Computed values

The (100) surface of WCo2Pt (space group I-4m2) (5.5 Å film) was studied in SevenNet-l3i5 (machine-learned potential), where its specific surface energy equals 2.91 J m⁻².

Within HSE06, the (110) surface plane of LaSc₅Al₄ (space group No. 123) (9.5 Å slab) is found to have a near-Fermi-level density of states (DOS, window half-width ≈ 0.2 eV) of 0.582 states/eV per atom.

Within optB88-vdW, a substitutional N impurity at the O site (N_O) in Ti₂OF₅ (space group No. 44) (1 in every 4 substituted) is found to have a near-Fermi-level density of states (DOS, window half-width ≈ 0.4 eV) of 0.373 states/eV per atom, a near-E_F spin polarization of 55.75 %, a M_tot per cell of 2.98 μB and a max. atomic spin moment m_s of 0.439 μB.

Sb substituting for Ta (next to 6 N) in Ta2Nb4CN5 (space group Pmm2) (1 in 8) was studied in TM, where its near-Fermi-level density of states (DOS, window half-width ≈ 0.4 eV) equals 0.300 states/eV per atom.

Within WC, Ti₃V₂Al (space group No. 65) is found to have a mean atomic volume of 15.1 Å³ per atom.

Within r2SCAN, the (010) surface of Cu2ZnSiS3Te (space group Cm) (3.8 Å film) is found to have a specific surface energy of 0.48 J m⁻².

CdNiF4 (space group Cmmm) was studied in HSE06, where its max. atomic spin moment m_s equals 1.805 μB.

Within SCAN+rVV10, RbK4CuSb2 (space group R-3m) (remark: doubtful: it includes the strain energy of another functional's geometry) is found to have a heat of formation of -0.44 eV per atom.